Computed values

Q: What does r2SCAN on HSE06 geometries give for the C_Al-Zn_Al associate in sapphire (Al2O3) (charge +3, spin 3/2, about C3 symmetry, nucleus: O with 3 Al at 1.86 to 1.94 Å, with the most spin, mean of 3 alike) (remark: a state with opposed spins is lower; the ground state is unsure; in a test radical the isotropic part was over 25% off the all-electron value)?
A: The isotropic hyperfine parameter a for ¹⁷O is -29.2 MHz and the anisotropic ¹⁷O hyperfine coupling constant b (A∥ = a + 2b) is -37.1 MHz.

Q: What does PBEsol on HSE06 geometries give for the Ti_Zr-F_i associate in baddeleyite (ZrO2) (charge -2, spin 1/2, about C1 symmetry, nucleus: O with 3 Zr at 2.13 to 2.20 Å and 1 Ti at 2.30 Å, 2.3 Å from the atom with the most spin)?
A: The isotropic hyperfine parameter a for ¹⁷O is -1.45 MHz, the anisotropic ¹⁷O hyperfine coupling constant b (A∥ = a + 2b) is -1.82 MHz, the ¹⁷O quadrupolar coupling constant CQ is 0.37 MHz and the spin density integrated over the atom's Voronoi cell is 0.014 electrons.

Q: What does r2SCAN on HSE06 geometries give for Lu on Hf's site next to Ti on Hf's site in monoclinic HfO2 in P21/c (charge 0, spin 1/2, about C1 symmetry, nucleus: O with 3 Hf at 2.04 to 2.15 Å, 2.74 Å from the atom with the most spin) (remark: in a test radical the isotropic part was over 25% off the all-electron value)?
A: The isotropic hyperfine parameter a for ¹⁷O is -9.22 MHz and the anisotropic ¹⁷O hyperfine coupling constant b (A∥ = a + 2b) is -8.69 MHz.

Q: What does r2SCAN on HSE06 geometries give for the F_O-F_O associate in Hf1 O4 Zr1 in Pc (polar orthorhombic phase, Hf and Zr in alternate (001) planes, charge -1, spin 1/2, on the O site with 1 Hf and 2 Zr at a mean 2.11 Å and the O site with 1 Hf and 2 Zr at a mean 2.11 Å, about C1 symmetry, nucleus: O with 2 Hf at 2.12 to 2.23 Å and 2 Zr at 2.12 to 2.26 Å, 3.85 Å from the atom with the most spin) (remark: this charge is never the stable one; in a test radical the isotropic part was over 25% off the all-electron value)?
A: The isotropic hyperfine parameter a for ¹⁷O is -12.9 MHz and the anisotropic ¹⁷O hyperfine coupling constant b (A∥ = a + 2b) is -4.24 MHz.